{"formula": "double perovskite Ba2O6SbY", "sg": "#225", "case": "vacant Sb site (Va_Sb)", "xc": "r2SCAN with HSE06 band edges", "number of singly occupied orbitals in the +3 charge state": 2, "number of singly occupied orbitals in the +2 charge state": 1, "number of singly occupied orbitals in the +1 charge state": 2, "number of singly occupied orbitals in the 0 charge state": 1, "number of singly occupied orbitals in the -1 charge state": 0.00}
{"formula": "C2Cs2Pt", "sg": "#164", "case": "Al-on-C substitution (Al_C)", "xc": "r2SCAN with HSE06 band edges", "number of singly occupied orbitals in the +1 charge state": 2}
{"formula": "27R-CSi", "case": "vacant Si site (Va_Si), position 3a, x/a = 0, y/b = 0, z/c = 0.44", "xc": "r2SCAN with HSE06 band edges", "number of singly occupied orbitals in the 0 charge state": 2}
{"formula": "thortveitite-type In2O7Si2", "case": "O self-interstitial (O_i)", "xc": "r2SCAN with HSE06 band edges", "number of singly occupied orbitals in the +2 charge state": 2}
{"formula": "Li2Ti6O13", "sg": "C2/m", "case": "Li on Ti's site, site 4i at 0.23 0 0.77", "xc": "r2SCAN with HSE06 band edges", "number of singly occupied orbitals in the +2 charge state": 1}
{"formula": "monoclinic CaGe2O5", "case": "vacant Ge site (Va_Ge), atomic position 4e: 0, 0.69, 0.25", "xc": "r2SCAN with HSE06 band edges", "number of singly occupied orbitals in the +4 charge state": 4}
{"formula": "CaO5Ti2", "sg": "#55", "case": "Ni-on-Ti substitution (Ni_Ti), Wyckoff site 4h, x = 0.12, y = 0.64, z = 0.5", "xc": "r2SCAN with HSE06 band edges", "remark": "further charges may be stable", "number of singly occupied orbitals in the +3 charge state": 5}
{"formula": "cubic F3Sc", "case": "Cu interstitial defect (Cu_i)", "xc": "r2SCAN with HSE06 band edges", "number of singly occupied orbitals in the +3 charge state": 2}
{"formula": "cubic double perovskite Ba2MgO6W", "case": "vacant W site (Va_W)", "xc": "r2SCAN with HSE06 band edges", "number of singly occupied orbitals in the +2 charge state": 2}
{"formula": "BaN2Zr", "sg": "#129", "case": "vacant Zr site (Va_Zr)", "xc": "r2SCAN with HSE06 band edges", "number of singly occupied orbitals in the 0 charge state": 2}
{"formula": "TaVO5", "sg": "P21/c", "case": "V vacancy, site 4e at 0.15 0.74 0.56", "xc": "r2SCAN with HSE06 band edges", "number of singly occupied orbitals in the +3 charge state": 2}
{"formula": "monoclinic InO4Ta", "case": "vacant Ta site (Va_Ta)", "xc": "r2SCAN with HSE06 band edges", "number of singly occupied orbitals in the +3 charge state": 2}
{"formula": "Ag2Ti4O9", "sg": "C2/m", "case": "Ti vacancy, site 4i at 0.3 0 0.61", "xc": "r2SCAN with HSE06 band edges", "number of singly occupied orbitals in the 0 charge state": 2}
{"formula": "hexagonal GaN", "case": "Ga antisite on the N site (Ga_N)", "xc": "r2SCAN with HSE06 band edges", "number of singly occupied orbitals in the +2 charge state": 2}
{"formula": "GeO6SbSc", "sg": "#102", "case": "vacant Sb site (Va_Sb)", "xc": "r2SCAN with HSE06 band edges", "number of singly occupied orbitals in the +3 charge state": 2}
{"formula": "N3Sr2Ta", "sg": "#15", "case": "C-on-N substitution (C_N), atomic position 4e: 0, 0.58, 0.25", "xc": "r2SCAN with HSE06 band edges", "number of singly occupied orbitals in the +2 charge state": 1}
{"formula": "ordered Ga0.75Al0.25N", "sg": "#215", "case": "N self-interstitial (N_i)", "xc": "r2SCAN with HSE06 band edges", "remark": "further charges may be stable", "number of singly occupied orbitals in the +3 charge state": 0.00}
{"formula": "BS3Tl3", "sg": "#11", "case": "B self-interstitial (B_i)", "xc": "r2SCAN with HSE06 band edges", "remark": "further charges may be stable", "number of singly occupied orbitals in the +1 charge state": 0.00}
{"formula": "delta-B3BiO6", "case": "B self-interstitial (B_i)", "xc": "r2SCAN with HSE06 band edges", "remark": "further charges may be stable", "number of singly occupied orbitals in the 0 charge state": 1, "number of singly occupied orbitals in the -1 charge state": 0.00}
{"formula": "beta-In2S3", "case": "Fe-on-In substitution (Fe_In), Wyckoff site 16h, x = 0, y = 0.02, z = 0.67", "xc": "r2SCAN with HSE06 band edges", "number of singly occupied orbitals in the -1 charge state": 4}
{"formula": "GeO4Ti", "sg": "#65", "case": "vacant Ti site (Va_Ti)", "xc": "r2SCAN with HSE06 band edges", "number of singly occupied orbitals in the +2 charge state": 2}
{"formula": "O6SrV2", "sg": "#12", "case": "vacant O site (Va_O), atomic position 4i: 0.02, 0, 0.68", "xc": "r2SCAN with HSE06 band edges", "remark": "further charges may be stable; The perfect crystal gains by a distortion that a defect or a carrier set off in another calculation, so it is probably unstable at 0 K, and these numbers are for the undistorted form", "number of singly occupied orbitals in the 0 charge state": 2}